First-principles data

## hexagonal Y₈CoIn₃ (space group P6₃mc), (101̄0)-oriented surface, outermost layer 2 Y, subsurface Y
r²SCAN results
tensile surface stress averaged over directions: 1.9 N/m

## β-ReCl4 (space group P2/c), (011) surface, ending in Cl over Cl, Cl and Cl
r2SCAN+rVV10 results
tensile surface stress averaged over directions: 0.0 N/m

## tetragonal Nb₄FeSi (space group P4/mcc), (001)-oriented surface, outermost layer half a layer of FeSi, subsurface 4 Nb
r²SCAN results
tensile surface stress averaged over directions: 2.2 N/m

## tetragonal Ba₅Sb₃F (space group I4/mcm), (112)-oriented surface, outermost layer half a layer of Ba₂F₂, subsurface Ba
r2SCAN+rVV10 results
tensile surface stress averaged over directions: 0.4 N/m

## Na2Mg2NiH6 (space group Pnma), (100) surface, ending in 2 H over Na
r²SCAN results
tensile surface stress averaged over directions: 0.3 N/m

## lanarkite-type Pb₂MoO₅, (111̄)-oriented surface, outermost layer Pb, subsurface O
r²SCAN results
tensile surface stress averaged over directions: 0.4 N/m

## monoclinic Ba₂Ti₆O₁₃ (space group C2/m), (201̄)-oriented surface, outermost layer O, subsurface O and Ba
r2SCAN+U results
tensile surface stress averaged over directions: -0.1 N/m

## hexagonal Ta₄Zn₃ (space group P6/mmm), (101̄1)-oriented surface, outermost layer half a layer of Zn, subsurface Ta
r²SCAN results
tensile surface stress averaged over directions: 2.7 N/m

## orthorhombic SrIn (space group Fdd2), (010)-oriented surface, outermost layer Sr, subsurface Sr and 2 In
r²SCAN results
tensile surface stress averaged over directions: 0.6 N/m

## tetragonal MgHgZn₂S₄ (space group I4̄2m), (102)-oriented surface, outermost layer MgHgZn₂S₄, subsurface MgHgZn₂S₄
r²SCAN results
tensile surface stress averaged over directions: 0.1 N/m

## hexagonal NbFe₆Ge₆ (space group P6/mmm), (0001)-oriented surface, outermost layer half a layer of Ge, subsurface Ge
r²SCAN results
tensile surface stress averaged over directions: 2.6 N/m

## orthorhombic La₃Cu₂Sn₂ (space group Immm), (011)-oriented surface, outermost layer half a layer of La, subsurface Sn
r²SCAN results
tensile surface stress averaged over directions: 0.5 N/m

## hexagonal La₅Ge₃ (space group P6₃/mcm), (101̄1)-oriented surface, outermost layer La, subsurface Ge
r²SCAN results
tensile surface stress averaged over directions: 1.0 N/m

## anapaite (Ca₂Fe(PO₄)₂·4H₂O), (001)-oriented surface, outermost layer O, subsurface OH
r2SCAN+U results
tensile surface stress averaged over directions: 0.9 N/m

## cubic LaPd₃S₄ (space group Pm3̄n), (211)-oriented surface, outermost layer half a layer of S, subsurface Pd
r²SCAN results
tensile surface stress averaged over directions: 0.9 N/m

## orthorhombic Ca₃YSe₄ (space group Cmmm), (110)-oriented surface, outermost layer half a layer of Ca, subsurface 2 Se
r2SCAN+rVV10 results
tensile surface stress averaged over directions: 0.0 N/m

## monoclinic Sc₄CN (space group P2/m), (100)-oriented surface, outermost layer 2 Sc, subsurface CN
r²SCAN results
tensile surface stress averaged over directions: 0.0 N/m

## hexagonal Sr₃CrN₃ (space group P6₃/m), (101̄0)-oriented surface, outermost layer Sr, subsurface N and Sr
r²SCAN results
tensile surface stress averaged over directions: 1.1 N/m

## orthorhombic AgTaS₃ (space group Cmcm), (021)-oriented surface, outermost layer half a layer of Ag, subsurface S
r²SCAN results
tensile surface stress averaged over directions: 0.9 N/m

## monoclinic Zr₈C₂N₃ (space group C2/m), (310)-oriented surface, outermost layer Zr, subsurface half a layer of Zr and N
r²SCAN results
tensile surface stress averaged over directions: 1.0 N/m

## tetragonal Np(P₂S₆)₂ (space group I4₁/a), (110)-oriented surface, outermost layer S, subsurface 2 S, S, P, P and S
r²SCAN results
tensile surface stress averaged over directions: 0.1 N/m

## La2Rh2In (space group P4/mbm), (201) surface, ending in Rh over La
r²SCAN results
tensile surface stress averaged over directions: 0.9 N/m

## YbNi2Ge2 (space group I4/mmm), (101) surface, ending in half a plane of Yb over Ni
r²SCAN results
tensile surface stress averaged over directions: 0.5 N/m

## tongbaite (Cr₃C₂), (101)-oriented surface, outermost layer C, subsurface Cr, Cr and CrC
r²SCAN results
tensile surface stress averaged over directions: 0.7 N/m

## tetragonal Sc₂Mg₂PdPt₂Zn (space group P4̄m2), (112)-oriented surface, outermost layer Sc₂Mg₂PdPt₂Zn, subsurface Sc₂Mg₂PdPt₂Zn
r²SCAN results
tensile surface stress averaged over directions: 1.6 N/m

## MgAgAs-type ScAuSn, (110)-oriented surface, outermost layer ScAuSn, subsurface ScAuSn
r²SCAN results
tensile surface stress averaged over directions: 1.3 N/m

## face-centered cubic Sm, (111)-oriented surface, outermost layer Sm, subsurface Sm
r²SCAN results
tensile surface stress averaged over directions: 0.6 N/m

## monoclinic Cu₂O (space group P2₁/m), (120)-oriented surface, outermost layer half a layer of Cu, subsurface O
r²SCAN results
tensile surface stress averaged over directions: 0.9 N/m

## trigonal SrAlSiH (space group P3m1), (112̄0)-oriented surface, outermost layer SrAlSiH, subsurface SrAlSiH
r²SCAN results
tensile surface stress averaged over directions: 1.2 N/m

## Chevrel-phase SmMo₆S₈, (011̄2)-oriented surface, outermost layer half a layer of S, subsurface Mo
r²SCAN results
tensile surface stress averaged over directions: 0.9 N/m

## La3Te4 (space group I-43d), (110) surface, ending in half a plane of Te over La
r2SCAN+rVV10 results
tensile surface stress averaged over directions: 0.9 N/m

## V6O13 (space group C2/m), (20-1) surface, ending in half a plane of O over V
r²SCAN results
tensile surface stress averaged over directions: 1.5 N/m